{"compound": "β-Si3N4(0001) with 6.0 Cl and 6.0 NH per nm²", "system": "reaction Cl* + Hf(NMe2)4 → NMe2* + HfCl(NMe2)3 (Hf(NMe2)4 = tetrakis(dimethylamido)hafnium), 1.50 nm² cell", "method": "r²SCAN+rVV10", "length of the N-Si bond created by the reaction, measured in the product [Å]": 1.71}